Formula; Space group; Theory; Remark; Enthalpy of formation [eV per atom]
Mg2Zn5STe6; Cm, No. 8; r2SCAN meta-GGA; -; -0.74
MoCu3Te4; P-43m, No. 215; mBEEF; doubtful: a missing or small moment may come from starting with too little spin, or none; -0.14
Si2Ge3C; Cm; GGA-PBEsol; -; 0.21
Hf2Ti2Cu3; P3m1, No. 156; r²SCAN+SOC; doubtful: it includes the strain energy of another functional's geometry; -0.05
Ba2SrY3Ag3Al3; Imm2, No. 44; HSE06 hybrid DFT; -; -0.15
U2CoPtPb; Pmc21, No. 26; GGA-PBEsol; -; -0.13
Pb3Zn4Te7; Cm, No. 8; SevenNet-l3i5 (machine-learned potential); -; -0.36
C18H16N2O4; P-1, No. 2; N12; doubtful: it includes the strain energy of another functional's geometry; -0.26